Compound	Case	Method	Remark	Result
short-circuited W(110)/HfO2(001)/W(110) capacitor with a polar Pca2_1 film	10 cation planes thick, bcc W strained to fit the film, abrupt single-domain model, polarization counted from cubic fluorite	PBEsol with a finer k-mesh on r2SCAN+rVV10 geometries	the same calculation in HSE06 missed its lab check	electron barrier (interface that the polarization points away from) 1.59 eV; electron barrier (interface that the polarization points toward) 2.04 eV; hole barrier (interface that the polarization points away from) 2.80 eV; hole barrier (interface that the polarization points toward) 2.35 eV
polar Pca2_1 Hf0.5Zr0.5O2(001) slab between the N faces of two TiN(111) electrodes shorted together	8 cation planes thick, ordered alloy, rock-salt TiN strained to fit the film, abrupt single-domain model, polarization counted from cubic fluorite, with 1 O removed for each outermost cation at its top interface, polarized away from the top interface	PBEsol on r2SCAN+rVV10 geometries	the same calculation in HSE06 missed its lab check	electron barrier (interface that the polarization points away from) 2.03 eV; electron barrier (interface that the polarization points toward) 3.98 eV; hole barrier (interface that the polarization points away from) 2.11 eV; hole barrier (interface that the polarization points toward) 0.15 eV
short-circuited Mo(110)/Hf0.5Zr0.5O2(001)/Mo(110) capacitor with a polar Pca2_1 film	8 cation planes thick, ordered alloy, bcc Mo strained to fit the film, abrupt single-domain model, polarization counted from cubic fluorite, with Zn in place of all the outermost cations and 1 O removed for each outermost cation at its top interface, polarized toward the top interface	LDA on r2SCAN+rVV10 geometries	the same calculation in HSE06 missed its lab check; the film became distorted at an interface	electron barrier (interface that the polarization points away from) 1.34 eV; electron barrier (interface that the polarization points toward) 1.40 eV; hole barrier (interface that the polarization points away from) 2.61 eV; hole barrier (interface that the polarization points toward) 2.55 eV
short-circuited Re(0001)/ZrO2(111)/Re(0001) capacitor with a polar Pca2_1 film	6 cation planes thick, hcp Re strained to fit the film, abrupt single-domain model, polarization counted from cubic fluorite	HSE06 band edges on the r2SCAN+rVV10 line-up	this method missed its lab check	electron barrier (interface that the polarization points away from) 1.80 eV; electron barrier (interface that the polarization points toward) 1.58 eV; hole barrier (interface that the polarization points away from) 3.72 eV; hole barrier (interface that the polarization points toward) 3.94 eV
short-circuited metal-insulator-metal stack (metal: Pt(111), insulator: wurtzite AlN(0001))	8 cation planes thick, fcc Pt strained to fit the film, abrupt single-domain model, with 2/3 N added for each outermost cation at its top interface, polarized toward the top interface	LDA on r2SCAN+rVV10 geometries	the same calculation in HSE06 missed its lab check; an electrode reconstructed	electron barrier (interface that the polarization points away from) 3.11 eV; electron barrier (interface that the polarization points toward) 2.89 eV; hole barrier (interface that the polarization points away from) 1.20 eV; hole barrier (interface that the polarization points toward) 1.42 eV
Ni(001)/ZrO2(100)/Ni(001) heterostructure in short circuit with ZrO2 in the P42/nmc phase	8 cation planes thick, clamped to the polar phase's lattice, pseudocubic indices, fourfold axis in the plane along the polar phase's long axis, fcc Ni strained to fit the film, abrupt single-domain model	PBEsol on r2SCAN+rVV10 geometries	the same calculation in HSE06 missed its lab check	electron barrier (mean of both interfaces) 0.88 eV; hole barrier (mean of both interfaces) 3.17 eV
a shorted capacitor of tetragonal (P42/nmc) ZrO2 (100) between Rh(110) electrodes	8 cation planes thick, clamped to the polar phase's lattice, pseudocubic indices, fourfold axis in the plane along the polar phase's long axis, fcc Rh strained to fit the film, abrupt single-domain model	PBEsol on r2SCAN+rVV10 geometries	the same calculation in HSE06 missed its lab check	electron barrier (mean of both interfaces) 1.50 eV; hole barrier (mean of both interfaces) 2.52 eV
shorted ZrO2-based FeCAP (Pca21 phase, (111) orientation) with Ag(111) electrodes	6 cation planes thick, fcc Ag strained to fit the film, abrupt single-domain model, polarization counted from cubic fluorite	HSE06 band edges on the r2SCAN+rVV10 line-up	this method missed its lab check; the electrode is strained by up to 6.2%	electron barrier (interface that the polarization points away from) 2.05 eV; electron barrier (interface that the polarization points toward) 1.57 eV; hole barrier (interface that the polarization points away from) 3.50 eV; hole barrier (interface that the polarization points toward) 3.98 eV
short-circuited Ru(0001)/Hf0.5Zr0.5O2(111)/Ru(0001) capacitor with a polar Pca2_1 film	6 cation planes thick, ordered alloy, hcp Ru strained to fit the film, abrupt single-domain model, polarization counted from cubic fluorite, with Ta in place of the metal of the electrode's first plane at its top interface, polarized away from the top interface	r2SCAN+rVV10	the same calculation in HSE06 missed its lab check; an electrode reconstructed	electron barrier (interface that the polarization points away from) 1.27 eV; electron barrier (interface that the polarization points toward) 2.03 eV; hole barrier (interface that the polarization points away from) 3.31 eV; hole barrier (interface that the polarization points toward) 2.55 eV
short-circuited metal-insulator-metal stack (metal: Au(111), insulator: wurtzite Ga0.67Sc0.33N(0001))	8 cation planes thick, ordered alloy with zigzag chains of the rarer cation, fcc Au strained to fit the film, abrupt single-domain model	r2SCAN+rVV10	the same calculation in HSE06 missed its lab check	electron barrier (interface that the polarization points away from) 2.34 eV; electron barrier (interface that the polarization points toward) 1.79 eV; hole barrier (interface that the polarization points away from) 1.11 eV; hole barrier (interface that the polarization points toward) 1.66 eV
short-circuited metal-insulator-metal stack (metal: Pt(111), insulator: wurtzite Al0.67Sc0.33N(0001))	8 cation planes thick, ordered alloy with zigzag chains of the rarer cation, fcc Pt strained to fit the film, abrupt single-domain model, with Ru in place of the metal of the electrode's first plane at its top interface, polarized toward the top interface	RPBE on r2SCAN+rVV10 geometries	the same calculation in HSE06 missed its lab check	electron barrier (interface that the polarization points away from) 1.61 eV; electron barrier (interface that the polarization points toward) 1.63 eV; hole barrier (interface that the polarization points away from) 1.33 eV; hole barrier (interface that the polarization points toward) 1.32 eV
polar Pca2_1 Hf0.5Zr0.5O2(001) slab between the Ta faces of two TaN(111) electrodes shorted together	8 cation planes thick, ordered alloy, rock-salt TaN strained to fit the film, abrupt single-domain model, polarization counted from cubic fluorite, with 1/2 H added for each outermost cation at its top interface, polarized toward the top interface	RPBE on r2SCAN+rVV10 geometries	the same calculation in HSE06 missed its lab check; an electrode reconstructed	electron barrier (interface that the polarization points away from) 0.89 eV; electron barrier (interface that the polarization points toward) 0.87 eV; hole barrier (interface that the polarization points away from) 3.29 eV; hole barrier (interface that the polarization points toward) 3.31 eV
a shorted capacitor of tetragonal (P4mm) PbZr0.5Ti0.5O3 (001) between O-ended IrO2(101) electrodes	11 cation planes thick, ending in PbO, ordered alloy, rutile IrO2 strained to fit the film, single domain	RPBE on r2SCAN+rVV10 geometries	the same calculation in HSE06 missed its lab check; the electrode is strained by up to 5.9%; an interface reacted	electron barrier (interface that the polarization points away from) 1.50 eV; electron barrier (interface that the polarization points toward) 1.05 eV; hole barrier (interface that the polarization points away from) 0.99 eV; hole barrier (interface that the polarization points toward) 1.44 eV
a shorted capacitor of tetragonal (P42/nmc) ZrO2 (100) between N-ended TiN(111) electrodes	8 cation planes thick, clamped to the polar phase's lattice, pseudocubic indices, fourfold axis in the plane along the polar phase's long axis, rock-salt TiN strained to fit the film, abrupt single-domain model	LDA on r2SCAN+rVV10 geometries	the same calculation in HSE06 missed its lab check; an electrode reconstructed	electron barrier (mean of both interfaces) 1.54 eV; hole barrier (mean of both interfaces) 2.46 eV
a shorted capacitor of wurtzite Al0.67Sc0.33N (0001) between Mo(110) electrodes	8 cation planes thick, ordered alloy with zigzag chains of the rarer cation, bcc Mo strained to fit the film, abrupt single-domain model, with 1/3 H added for each outermost cation at its top interface, polarized toward the top interface	HSE06 band edges on the r2SCAN+rVV10 line-up	this method missed its lab check	electron barrier (interface that the polarization points away from) 1.43 eV; electron barrier (interface that the polarization points toward) 1.73 eV; hole barrier (interface that the polarization points away from) 2.84 eV; hole barrier (interface that the polarization points toward) 2.54 eV
a shorted capacitor of tetragonal (P4mm) PbZr0.5Ti0.5O3 (001) between Au(001) electrodes	17 cation planes thick, ending in (Zr,Ti)O2, ordered alloy, fcc Au strained to fit the film, abrupt single-domain model	PBEsol on r2SCAN+rVV10 geometries	the same calculation in HSE06 missed its lab check; sensitive to the k-mesh	electron barrier (interface that the polarization points away from) 1.75 eV; electron barrier (interface that the polarization points toward) 0.62 eV; hole barrier (interface that the polarization points away from) 0.66 eV; hole barrier (interface that the polarization points toward) 1.79 eV
a shorted capacitor of polar (Pca21) Hf0.5Zr0.5O2 (001) between W(110) electrodes	8 cation planes thick, ordered alloy, bcc W strained to fit the film, abrupt single-domain model, polarization counted from cubic fluorite, with Mg in place of all the outermost cations and 1 O removed for each outermost cation at its top interface, polarized toward the top interface	HSE06 band edges on the r2SCAN+rVV10 line-up	this method missed its lab check; the film became distorted at an interface	electron barrier (interface that the polarization points away from) 2.04 eV; electron barrier (interface that the polarization points toward) 2.75 eV; hole barrier (interface that the polarization points away from) 3.73 eV; hole barrier (interface that the polarization points toward) 3.02 eV
a shorted capacitor of polar (Pca21) HfO2 (001) between Ti-ended TiN(111) electrodes	8 cation planes thick, rock-salt TiN strained to fit the film, abrupt single-domain model, polarization counted from cubic fluorite, with 1/2 O added and 1/2 H added for each outermost cation at its top interface, polarized away from the top interface	PBEsol with a finer k-mesh on r2SCAN+rVV10 geometries	the same calculation in HSE06 missed its lab check	electron barrier (interface that the polarization points away from) 0.95 eV; electron barrier (interface that the polarization points toward) 1.09 eV; hole barrier (interface that the polarization points away from) 3.44 eV; hole barrier (interface that the polarization points toward) 3.31 eV
shorted Hf0.5Zr0.5O2-based FeCAP (Pca21 phase, (111) orientation) with Ir(111) electrodes	6 cation planes thick, ordered alloy, fcc Ir strained to fit the film, abrupt single-domain model, polarization counted from cubic fluorite, with 1 O added for each outermost cation at its top interface, polarized toward the top interface	TASK on r2SCAN+rVV10 geometries	the same calculation in HSE06 missed its lab check	electron barrier (interface that the polarization points away from) 2.66 eV; electron barrier (interface that the polarization points toward) 3.73 eV; hole barrier (interface that the polarization points away from) 2.66 eV; hole barrier (interface that the polarization points toward) 1.59 eV
a shorted capacitor of wurtzite Al0.67Sc0.33N (0001) between W(110) electrodes	8 cation planes thick, ordered alloy with zigzag chains of the rarer cation, bcc W strained to fit the film, abrupt single-domain model, with 1/3 N removed for each outermost cation at its top interface, polarized toward the top interface	LDA on r2SCAN+rVV10 geometries	the same calculation in HSE06 missed its lab check	electron barrier (interface that the polarization points away from) 0.72 eV; electron barrier (interface that the polarization points toward) 0.84 eV; hole barrier (interface that the polarization points away from) 2.07 eV; hole barrier (interface that the polarization points toward) 1.95 eV
short-circuited Hf(0001)/ZrO2(001)/Hf(0001) capacitor with a polar Pca2_1 film	8 cation planes thick, hcp Hf strained to fit the film, abrupt single-domain model, polarization counted from cubic fluorite	HSE06 band edges on the r2SCAN+rVV10 line-up	this method missed its lab check	electron barrier (interface that the polarization points away from) 1.09 eV; electron barrier (interface that the polarization points toward) 0.94 eV; hole barrier (interface that the polarization points away from) 4.44 eV; hole barrier (interface that the polarization points toward) 4.59 eV
polar Pca2_1 Hf0.5Zr0.5O2(001) slab between the O faces of two IrO2(100) electrodes shorted together	8 cation planes thick, ordered alloy, rutile IrO2 strained to fit the film, abrupt single-domain model, polarization counted from cubic fluorite, with 1/2 O added for each outermost cation at its top interface, polarized toward the top interface, reached by spontaneous reversal from the opposite polarity	HSE06 band edges on the r2SCAN+rVV10 line-up	this method missed its lab check	electron barrier (interface that the polarization points away from) 4.14 eV; electron barrier (interface that the polarization points toward) 3.12 eV; hole barrier (interface that the polarization points away from) 1.62 eV; hole barrier (interface that the polarization points toward) 2.64 eV
(001)-oriented ferroelectric KNbO3 film (P4mm) sandwiched between short-circuited TiN(001) electrodes	17 cation planes thick, ending in KO, rock-salt TiN strained to fit the film, started as one domain, polarity named as it started	RPBE on r2SCAN+rVV10 geometries	the same calculation in HSE06 missed its lab check; the electrode is strained by up to 6.0%; the film split into two opposed domains, so its polarization and field are only means; carriers spilled into the film in r2SCAN+rVV10, so barriers and fields reflect a pinned band edge, not the interface; rough, as the potential in the film isn't linear	electron barrier (interface that the polarization points away from) -0.50 eV; electron barrier (interface that the polarization points toward) -0.49 eV; hole barrier (interface that the polarization points away from) 2.11 eV; hole barrier (interface that the polarization points toward) 2.09 eV
short-circuited metal-insulator-metal stack (metal: Nb(111), insulator: wurtzite AlN(0001))	8 cation planes thick, bcc Nb strained to fit the film, abrupt single-domain model	RPBE on r2SCAN+rVV10 geometries	the same calculation in HSE06 missed its lab check; an electrode reconstructed	electron barrier (interface that the polarization points away from) 2.10 eV; electron barrier (interface that the polarization points toward) 2.30 eV; hole barrier (interface that the polarization points away from) 2.24 eV; hole barrier (interface that the polarization points toward) 2.04 eV
P4mm KNbO3(001) ferroelectric capacitor with LaO-terminated LaNiO3(001) top and bottom electrodes in short circuit	17 cation planes thick, ending in NbO2, cubic perovskite LaNiO3 strained to fit the film, started as one domain, polarity named as it started	r2SCAN+rVV10	the same calculation in HSE06 missed its lab check; the film split into two opposed domains, so its polarization and field are only means; sensitive to the k-mesh; carriers spilled into the film in r2SCAN+rVV10, so barriers and fields reflect a pinned band edge, not the interface; rough, as the potential in the film isn't linear	electron barrier (interface that the polarization points away from) -0.34 eV; electron barrier (interface that the polarization points toward) -0.36 eV; hole barrier (interface that the polarization points away from) 2.31 eV; hole barrier (interface that the polarization points toward) 2.33 eV
Pca2_1 Hf0.5Zr0.5O2(001) ferroelectric capacitor with Si-terminated CoSi2(001) electrodes under short-circuit boundary conditions	8 cation planes thick, ordered alloy, fluorite-type CoSi2 strained to fit the film, abrupt single-domain model, polarization counted from cubic fluorite, with 1/2 O removed and 1/2 N added for each outermost cation at its top interface, polarized away from the top interface	PBEsol on r2SCAN+rVV10 geometries	the same calculation in HSE06 missed its lab check; the electrode is strained by up to 5.1%	electron barrier (interface that the polarization points away from) 1.28 eV; electron barrier (interface that the polarization points toward) 1.30 eV; hole barrier (interface that the polarization points away from) 2.73 eV; hole barrier (interface that the polarization points toward) 2.71 eV
polar Pca2_1 Hf0.5Zr0.5O2(001) slab between the N faces of two WN(0001) electrodes shorted together	8 cation planes thick, ordered alloy, NiAs-type WN strained to fit the film, abrupt single-domain model, polarization counted from cubic fluorite	LDA on r2SCAN+rVV10 geometries	the same calculation in HSE06 missed its lab check; the electrode is strained by up to 7.2%; the relaxation didn't fully converge; an electrode reconstructed	electron barrier (interface that the polarization points away from) 0.96 eV; electron barrier (interface that the polarization points toward) 2.74 eV; hole barrier (interface that the polarization points toward) 1.29 eV
T-phase (P4mm) PbZr0.5Ti0.5O3 (001) layer between two grounded Cr (001) contacts	17 cation planes thick, ending in PbO, ordered alloy, bcc Cr strained to fit the film, abrupt single-domain model	PBEsol on r2SCAN+rVV10 geometries	the same calculation in HSE06 missed its lab check; sensitive to spin; a band edge is near the Fermi level in r2SCAN+rVV10, so carriers may spill into the film; electrons in the film probably pin an interface's barrier	electron barrier (interface that the polarization points away from) 0.14 eV; electron barrier (interface that the polarization points toward) 0.23 eV; hole barrier (interface that the polarization points away from) 2.25 eV; hole barrier (interface that the polarization points toward) 2.16 eV
a shorted capacitor of tetragonal (P4mm) KNbO3 (001) between V(001) electrodes	16 cation planes thick, ending in NbO2 below and KO above, bcc V strained to fit the film, abrupt single-domain model, polarized away from the top interface	RPBE on r2SCAN+rVV10 geometries	the same calculation in HSE06 missed its lab check; the electrode is strained by up to 5.8%; sensitive to the k-mesh; carriers spilled into the film in r2SCAN+rVV10, so barriers and fields reflect a pinned band edge, not the interface	electron barrier (interface that the polarization points away from) -0.39 eV; electron barrier (interface that the polarization points toward) -0.25 eV; hole barrier (interface that the polarization points away from) 2.04 eV; hole barrier (interface that the polarization points toward) 1.89 eV
short-circuited Mo(110)/ZrO2(001)/Mo(110) capacitor with a polar Pca2_1 film	8 cation planes thick, bcc Mo strained to fit the film, abrupt single-domain model, polarization counted from cubic fluorite, with 1/2 O removed for each outermost cation at its top interface, polarized away from the top interface	LDA on r2SCAN+rVV10 geometries	the same calculation in HSE06 missed its lab check	electron barrier (interface that the polarization points away from) 1.07 eV; electron barrier (interface that the polarization points toward) 1.13 eV; hole barrier (interface that the polarization points away from) 2.73 eV; hole barrier (interface that the polarization points toward) 2.68 eV
T-phase (P4mm) PbZr0.5Ti0.5O3 (001) layer between two grounded Pd (001) contacts	17 cation planes thick, ending in (Zr,Ti)O2, ordered alloy, fcc Pd strained to fit the film, abrupt single-domain model	PBEsol on r2SCAN+rVV10 geometries	the same calculation in HSE06 missed its lab check; sensitive to spin	electron barrier (interface that the polarization points away from) 1.46 eV; electron barrier (interface that the polarization points toward) 0.37 eV; hole barrier (interface that the polarization points away from) 0.95 eV; hole barrier (interface that the polarization points toward) 2.03 eV
short-circuited Ru(0001)/HfO2(111)/Ru(0001) capacitor with a polar Pca2_1 film	6 cation planes thick, hcp Ru strained to fit the film, abrupt single-domain model, polarization counted from cubic fluorite, with 1 O removed for each outermost cation at its top interface, polarized toward the top interface	PBEsol with a finer k-mesh on r2SCAN+rVV10 geometries	the same calculation in HSE06 missed its lab check	electron barrier (interface that the polarization points away from) 1.69 eV; electron barrier (interface that the polarization points toward) 1.39 eV; hole barrier (interface that the polarization points away from) 2.63 eV; hole barrier (interface that the polarization points toward) 2.94 eV